{"compound": "ZnRuY2C", "space_group": "P4/mmm, No. 123", "method": "r2SCAN-L", "density of states N(E) averaged over approximately EF ± 0.4 eV [states/eV per atom]": 0.373}
{"compound": "GaCo2Nb", "space_group": "Fm-3m, No. 225", "method": "PBEsol", "density of states N(E) averaged over approximately EF ± 0.4 eV [states/eV per atom]": 0.520, "spin polarization near EF [%]": 8.74, "largest atomic spin magnetic moment [μB]": 0.990, "E_MCA (positive: easy axis, negative: easy plane) [meV/atom]": 0.000, "magnetocrystalline anisotropy energy per unit volume (positive values favor an easy axis) [MJ/m³]": 0.000, "atomic orbital magnetic moment (most magnetic element) [μB]": 0.035}
{"compound": "Pt2Ir2PdV", "space_group": "Cm, No. 8", "system": "2:2 superlattice", "method": "r2SCAN", "density of states N(E) averaged over approximately EF ± 0.4 eV [states/eV per atom]": 1.038}
{"compound": "BaSrCaIn2Sb4", "space_group": "Cm", "system": "1 + 1 superlattice", "method": "HSE06", "density of states N(E) averaged over approximately EF ± 0.4 eV [states/eV per atom]": 0.155}